First-principles data

Calculations on LaScPt$_2$Ga (No. 119) with DFT (r2SCAN) yield a magnitude of the Sc quadrupole coupling constant of 9.99 MHz, a Sc NQR frequency ν$_{NQR}$ (highest line) of 2.14 MHz, a gallium electric field gradient (V$_{zz}$) of 1.04 ×10²¹ V/m², an asymmetry parameter of the electric field gradient at Ga of 0.00, a magnitude of the Ga quadrupole coupling constant of 4.29 MHz and a Ga NQR frequency ν$_{NQR}$ (highest line) of 2.14 MHz.